DFT results

Crystal; Symmetry; Theory; Result
monoclinic C3H7BaN3O3S3; P21/c; r²SCAN+rVV10; "average volume of barium atoms by Bader partitioning 24.9 Å3; average volume of carbon atoms by Bader partitioning 7.2 Å3; average volume of oxygen atoms by Bader partitioning 17.2 Å3; average volume of nitrogen atoms by Bader partitioning 14.5 Å3; average volume of hydrogen atoms by Bader partitioning 2.2 Å3; average volume of sulfur atoms by Bader partitioning 29.0 Å3"
Zr3Rh9Sn3Si2; P-62m; DFT (r2SCAN); "average volume of zirconium atoms by Bader partitioning 13.3 Å3; average volume of rhodium atoms by Bader partitioning 18.3 Å3; average volume of tin atoms by Bader partitioning 16.6 Å3; average volume of silicon atoms by Bader partitioning 10.5 Å3"
orthorhombic diindium tritelluride (In2Te3); Imm2; r²SCAN+rVV10; "average volume of indium atoms by Bader partitioning 24.6 Å3; average volume of tellurium atoms by Bader partitioning 43.6 Å3"
trigonal Br6 Ir1 K1 Li1; P-31c; r²SCAN+rVV10; "average volume of potassium atoms by Bader partitioning 21.9 Å3; average volume of lithium atoms by Bader partitioning 3.7 Å3; average volume of iridium atoms by Bader partitioning 15.9 Å3; average volume of bromine atoms by Bader partitioning 37.4 Å3"
TlIn2AcI6; R3; r²SCAN+rVV10; "average volume of thallium atoms by Bader partitioning 34.0 Å3; average volume of indium atoms by Bader partitioning 33.4 Å3; average volume of actinium atoms by Bader partitioning 27.5 Å3; average volume of iodine atoms by Bader partitioning 54.1 Å3"
Y3Rh8Pt; R-3m; DFT (r2SCAN); "average volume of yttrium atoms by Bader partitioning 14.6 Å3; average volume of rhodium atoms by Bader partitioning 17.7 Å3; average volume of platinum atoms by Bader partitioning 21.6 Å3"
tetragonal Al1 Ga1 Sr1; P4/nmm; DFT (r2SCAN); "average volume of strontium atoms by Bader partitioning 22.0 Å3; average volume of gallium atoms by Bader partitioning 35.7 Å3; average volume of aluminum atoms by Bader partitioning 16.8 Å3"
tetragonal Ru2 Zr3; P4/mmm; DFT (r2SCAN); "average volume of zirconium atoms by Bader partitioning 16.0 Å3; average volume of ruthenium atoms by Bader partitioning 22.1 Å3"
tetragonal Cu1 F3 Fr1; I4/mcm; DFT (r2SCAN); "average volume of francium atoms by Bader partitioning 34.0 Å3; average volume of copper atoms by Bader partitioning 11.0 Å3; average volume of fluorine atoms by Bader partitioning 14.2 Å3"
orthorhombic Ca1 La1 N1 O1; Pbcm; DFT (r2SCAN); "average volume of calcium atoms by Bader partitioning 13.4 Å3; average volume of lanthanum atoms by Bader partitioning 21.9 Å3; average volume of oxygen atoms by Bader partitioning 19.3 Å3; average volume of nitrogen atoms by Bader partitioning 20.8 Å3"
monoclinic ordered YGe0.5Si0.5; P21/m; DFT (r2SCAN); "average volume of yttrium atoms by Bader partitioning 16.9 Å3; average volume of germanium atoms by Bader partitioning 27.8 Å3; average volume of silicon atoms by Bader partitioning 27.3 Å3"
rhombohedral I6 In1 K2 Sc1; R3; r²SCAN+rVV10; "average volume of potassium atoms by Bader partitioning 23.4 Å3; average volume of scandium atoms by Bader partitioning 11.5 Å3; average volume of indium atoms by Bader partitioning 30.6 Å3; average volume of iodine atoms by Bader partitioning 54.2 Å3"
tetragonal Al2 Ir3 V1; P4/mmm; DFT (r2SCAN); "average volume of vanadium atoms by Bader partitioning 9.3 Å3; average volume of iridium atoms by Bader partitioning 21.3 Å3; average volume of aluminum atoms by Bader partitioning 4.1 Å3"
tetragonal distrontium rhodate (Sr2RhO4); I41/acd; DFT (r2SCAN); "average volume of strontium atoms by Bader partitioning 16.3 Å3; average volume of rhodium atoms by Bader partitioning 10.5 Å3; average volume of oxygen atoms by Bader partitioning 13.2 Å3"
monoclinic In1 Ni2 Sr2; C2/c; DFT (r2SCAN); "average volume of strontium atoms by Bader partitioning 20.3 Å3; average volume of nickel atoms by Bader partitioning 23.2 Å3; average volume of indium atoms by Bader partitioning 31.1 Å3"
rhombohedral Pu2 Zn17; R-3m; DFT (r2SCAN); "average volume of plutonium atoms by Bader partitioning 22.0 Å3; average volume of zinc atoms by Bader partitioning 15.0 Å3"
tetragonal Bi2 In1; I4/mmm; r²SCAN+rVV10; "average volume of indium atoms by Bader partitioning 24.2 Å3; average volume of bismuth atoms by Bader partitioning 33.4 Å3"
BaIn6; Cmcm; DFT (r2SCAN); "average volume of barium atoms by Bader partitioning 29.4 Å3; average volume of indium atoms by Bader partitioning 30.2 Å3"
tetragonal Fe1 Ge4 Pt3 Y2; P-4m2; DFT (r2SCAN); "average volume of yttrium atoms by Bader partitioning 15.5 Å3; average volume of iron atoms by Bader partitioning 13.5 Å3; average volume of platinum atoms by Bader partitioning 23.7 Å3; average volume of germanium atoms by Bader partitioning 16.4 Å3"
orthorhombic Au1 Cu1 In2 S4; Fmm2; DFT (r2SCAN); "average volume of copper atoms by Bader partitioning 14.4 Å3; average volume of gold atoms by Bader partitioning 25.7 Å3; average volume of indium atoms by Bader partitioning 18.6 Å3; average volume of sulfur atoms by Bader partitioning 26.3 Å3"
Mg3Al; Pm-3m; DFT (r2SCAN); "average volume of magnesium atoms by Bader partitioning 9.5 Å3; average volume of aluminum atoms by Bader partitioning 54.1 Å3"
trigonal Br6 Pb1 Sn1 Tl1; P-31c; r²SCAN+rVV10; "average volume of thallium atoms by Bader partitioning 32.4 Å3; average volume of lead atoms by Bader partitioning 25.7 Å3; average volume of tin atoms by Bader partitioning 18.7 Å3; average volume of bromine atoms by Bader partitioning 40.7 Å3"
monoclinic Ca1 Cu2; C2/m; DFT (r2SCAN); "average volume of calcium atoms by Bader partitioning 14.9 Å3; average volume of copper atoms by Bader partitioning 21.4 Å3"
tetragonal Au1 Ba1 Ir1 Sb2; P4/nmm; r²SCAN+rVV10; "average volume of barium atoms by Bader partitioning 25.0 Å3; average volume of iridium atoms by Bader partitioning 24.9 Å3; average volume of gold atoms by Bader partitioning 24.8 Å3; average volume of antimony atoms by Bader partitioning 23.5 Å3"